{"formula": "Pca2₁ HfO2 with 6.25% Ca on cation sites, compensated by vacancies on 3.12% of O sites", "case": "mechanically free, single Hf30Ca2O62 SQS, monodomain, long axis as 1, polarization as 3, sign of P taken from the fluorite reference", "xc": "r2SCAN+rVV10", "remark": "not checked against measurements", "d33 [pm/V]": -1.8, "d31 [pm/V]": -1.4, "d32 [pm/V]": -2.6, "d15 [pm/V]": -2.2, "d24 [pm/V]": 5.9, "piezoelectric strain coefficient d33,f of a laterally clamped film, along c [pm/V]": -3.08}